First-principles data

r²SCAN and HSE06 gives Li3FeN2 in Ibam a highest polar longitudinal frequency of 714 cm-1. Experimentally, SiC (F-43m) has a linear thermal expansion coefficient of 4.5 10⁻⁶/K (β). Experimentally, SiC (phase not stated) has a Grüneisen parameter of 0.76 (300 K). r2SCAN gives 3C-silicon carbide a mean linear thermal expansion at 300 K of 2.5 ppm/K, a mean linear thermal expansion from 300 to 1000 K of 4.3 ppm/K, a fully quasi harmonic thermal expansion at 300 K of 2.5 ppm/K, a mean Gruneisen parameter at 300 K of 0.77, a thermal pressure at 300 K of 1.6 MPa/K and a zero point swelling of 0.81 % of volume. r2SCAN predicts that orthorhombic magnesium tetraborate in Cmcm has a mean on site force constant (Mg) of 173 N/m, a mean on site force constant (B) of 512 N/m and a mean on site force constant (O) of 431 N/m. r2SCAN gives tetragonal chromium dihydride in I4/mmm a highest mode slope of 13.4 cm-1/GPa, a highest mode Gruneisen parameter of 1.15 and a bulk modulus of 100 GPa. r2SCAN predicts that orthorhombic H$_6$IrLi$_3$ in Pnma has an energy above hull of 0.0 meV/atom, a cohesive energy of 3.12 eV/atom, a density of 4.26 g/cm³ and a formation energy with spin-orbit coupling of -0.529 eV/atom. r²SCAN+SOC predicts that holes in ZnMoO4 in P-1 (remark: The holes are so heavy that they may hop rather than move in bands, which the calculation assumes) has a Seebeck coefficient at 300 K (doping 1e+18 per cm³) of 727 μV/K, a Seebeck coefficient at 300 K (doping 1e+19 per cm³) of 528 μV/K, a Seebeck coefficient at 300 K (doping 1e+20 per cm³) of 330 μV/K and a Seebeck coefficient at 300 K (doping 1e+21 per cm³) of 130 μV/K. r²SCAN+rVV10 gives KYS2 in R-3m an isochoric specific heat at 298 K of 0.484 J/(g K). r2SCAN gives orthorhombic AsCuSe in Pbcn (remark: may be too low, without LO-TO splitting) a highest phonon frequency of 280 cm-1.